DFT results

1. the gas-phase reaction TiCl3(OEt) → TiCl2(OEt) + Cl: a collision-limit estimate on r²SCAN-D4//PBE0-D3(BJ) (remark: not checked against measurements) log10 k∞ (s⁻¹), upper bound, 200 °C -28.8, log10 k∞ (s⁻¹), upper bound, 300 °C -20.7, log10 k∞ (s⁻¹), upper bound, 400 °C -15.1
2. gas-phase reaction Zr(OMe)4(NH2Me) → Zr(OMe)4 + MeNH2: a collision-limit estimate on PBE0-D3(BJ) (remark: not checked against measurements) log10 k∞ (s⁻¹), upper bound, 200 °C 10.7, log10 k∞ (s⁻¹), upper bound, 300 °C 11.8, log10 k∞ (s⁻¹), upper bound, 400 °C 12.5
3. the gas-phase reaction SeBr2 → SeBr + Br: a collision-limit estimate on r²SCAN-D4//PBE0-D3(BJ) (remark: not checked against measurements) log10 k∞ (s⁻¹), upper bound, 200 °C -6.4, log10 k∞ (s⁻¹), upper bound, 300 °C -2.5, log10 k∞ (s⁻¹), upper bound, 400 °C 0.2
4. the gas-phase reaction TaCl4(dmp) → TaCl4 + dmp, dmp: 3-dimethylaminopropyl: a collision-limit estimate on ωB97M(2)//PBE0-D3(BJ) (remark: not checked against measurements) log10 k∞ (s⁻¹), upper bound, 200 °C -13.9, log10 k∞ (s⁻¹), upper bound, 300 °C -7.7, log10 k∞ (s⁻¹), upper bound, 400 °C -3.4
5. the gas-phase reaction CH2 → CH + H: a collision-limit estimate on PBE0-D3(BJ) (remark: not checked against measurements) log10 k∞ (s⁻¹), upper bound, 200 °C -32.6, log10 k∞ (s⁻¹), upper bound, 300 °C -24.1, log10 k∞ (s⁻¹), upper bound, 400 °C -18.1
6. gas-phase reaction CaH2 → CaH + H: a collision-limit estimate on r²SCAN-D4//PBE0-D3(BJ) (remark: not checked against measurements) log10 k∞ (s⁻¹), upper bound, 200 °C -11.7, log10 k∞ (s⁻¹), upper bound, 300 °C -6.9, log10 k∞ (s⁻¹), upper bound, 400 °C -3.6
7. gas-phase reaction AuCl(thf) → AuCl + THF, thf: tetrahydrofuran: a collision-limit estimate on PBE0-D3(BJ) (remark: not checked against measurements) log10 k∞ (s⁻¹), upper bound, 200 °C 3.1, log10 k∞ (s⁻¹), upper bound, 300 °C 5.7, log10 k∞ (s⁻¹), upper bound, 400 °C 7.5
8. gas-phase reaction Ge(OSiMe3)4 → Ge(OSiMe3)3 + OSiMe3: a collision-limit estimate on r²SCAN-D4//PBE0-D3(BJ) (remark: not checked against measurements) log10 k∞ (s⁻¹), upper bound, 200 °C -28.0, log10 k∞ (s⁻¹), upper bound, 300 °C -19.5, log10 k∞ (s⁻¹), upper bound, 400 °C -13.5
9. the gas-phase reaction [Zn(NCO)2]2 → 2 Zn(NCO)2: a collision-limit estimate on ωB97M(2)//PBE0-D3(BJ) (remark: not checked against measurements) log10 k∞ (s⁻¹), upper bound, 200 °C 5.5, log10 k∞ (s⁻¹), upper bound, 300 °C 7.8, log10 k∞ (s⁻¹), upper bound, 400 °C 9.5
10. the gas-phase reaction MgFCl → MgCl + F: a collision-limit estimate on ωB97M(2)//PBE0-D3(BJ) (remark: not checked against measurements) log10 k∞ (s⁻¹), upper bound, 200 °C -45.3, log10 k∞ (s⁻¹), upper bound, 300 °C -34.5, log10 k∞ (s⁻¹), upper bound, 400 °C -26.9
11. gas-phase reaction GaMe2(vinyl) → GaMe2 + vinyl: a collision-limit estimate on CCSD(T)//PBE0-D3(BJ) (remark: not checked against measurements) log10 k∞ (s⁻¹), upper bound, 200 °C -20.8, log10 k∞ (s⁻¹), upper bound, 300 °C -13.9, log10 k∞ (s⁻¹), upper bound, 400 °C -9.1
12. gas-phase reaction In(tBu)3 → In(tBu)2 + tBu: a collision-limit estimate on ωB97M(2)//PBE0-D3(BJ) (remark: not checked against measurements) log10 k∞ (s⁻¹), upper bound, 200 °C -2.5, log10 k∞ (s⁻¹), upper bound, 300 °C 1.6, log10 k∞ (s⁻¹), upper bound, 400 °C 4.5